First-principles data

Q: What does derived from AMSET without the carriers' screening of phonons (r2SCAN's bands fitted to HSE06's, with spin-orbit coupling), and from the phonons' Boltzmann equation (r2SCAN+rVV10) give for CsNaTe (P4/nmm)?
A: The peak p-type ZT at 600 K with the lattice thermal conductivity scaled from 300 K is 0.089.

Q: What does derived from AMSET without the carriers' screening of phonons (r2SCAN's bands fitted to HSE06's, with spin-orbit coupling), and from the phonons' Boltzmann equation (r2SCAN+rVV10) give for ThOTe (P4/nmm)?
A: The peak p-type ZT at 600 K with the lattice thermal conductivity scaled from 300 K is 0.106.

Q: What does derived from AMSET without the carriers' screening of phonons (r2SCAN's bands fitted to HSE06's, with spin-orbit coupling), and from the phonons' Boltzmann equation (r2SCAN+rVV10) give for K2Ni3Se4 (Fddd)?
A: The peak p-type ZT at 600 K with the lattice thermal conductivity scaled from 300 K is 0.71.

Task: estimate the derived from AMSET without the carriers' screening of phonons (r2SCAN's bands fitted to HSE06's, with spin-orbit coupling), and from the phonons' Boltzmann equation (r2SCAN+rVV10) result for AgCuZnSiTe4 (I-4).
Answer: peak p-type ZT at 600 K with the lattice thermal conductivity scaled from 300 K 0.6

Task: estimate the derived from AMSET without the carriers' screening of phonons (r2SCAN's bands fitted to HSE06's, with spin-orbit coupling), and from the phonons' Boltzmann equation (r2SCAN+rVV10) result for Sc2O2S (P63/mmc).
Answer: peak p-type ZT at 600 K with the lattice thermal conductivity scaled from 300 K 0.053

Q: What does derived from AMSET without the carriers' screening of phonons (r2SCAN's bands fitted to HSE06's, with spin-orbit coupling), and from the phonons' Boltzmann equation (r2SCAN+rVV10) give for Sr5Bi2O2 (P4/mmm)?
A: The peak p-type ZT at 600 K with the lattice thermal conductivity scaled from 300 K is 0.17.

Task: estimate the derived from AMSET without the carriers' screening of phonons (r2SCAN's bands fitted to HSE06's, with spin-orbit coupling), and from the phonons' Boltzmann equation (r2SCAN) result for cubic antiperovskite Sr3BiN.
Answer: peak p-type ZT at 600 K with the lattice thermal conductivity scaled from 300 K 0.176

Q: What does derived from AMSET without the carriers' screening of phonons (r2SCAN's bands fitted to HSE06's, with spin-orbit coupling), and from the phonons' Boltzmann equation (r2SCAN+rVV10) give for MgZn2S3 (Cmc21)?
A: The peak p-type ZT at 600 K with the lattice thermal conductivity scaled from 300 K is 0.078.

Q: What does derived from AMSET without the carriers' screening of phonons (r2SCAN's bands fitted to HSE06's, with spin-orbit coupling), and from the phonons' Boltzmann equation (r2SCAN+rVV10) give for rock-salt SrSe (Fm-3m)?
A: The peak p-type ZT at 600 K with the lattice thermal conductivity scaled from 300 K is 0.0317.

Q: What does derived from AMSET without the carriers' screening of phonons (r2SCAN's bands fitted to HSE06's, with spin-orbit coupling), and from the phonons' Boltzmann equation (r2SCAN+rVV10) give for Cu2InAlTe4 (I-4)?
A: The peak p-type ZT at 600 K with the lattice thermal conductivity scaled from 300 K is 0.311.

Q: What does derived from AMSET without the carriers' screening of phonons (r2SCAN's bands fitted to HSE06's, with spin-orbit coupling), and from the phonons' Boltzmann equation (r2SCAN) give for NaSb (P21/c)?
A: The peak p-type ZT at 600 K with the lattice thermal conductivity scaled from 300 K is 0.981.

Q: What does derived from AMSET without the carriers' screening of phonons (r2SCAN's bands fitted to HSE06's, with spin-orbit coupling), and from the phonons' Boltzmann equation (r2SCAN) give for ZnInPS (R3m)?
A: The peak p-type ZT at 600 K with the lattice thermal conductivity scaled from 300 K is 0.129.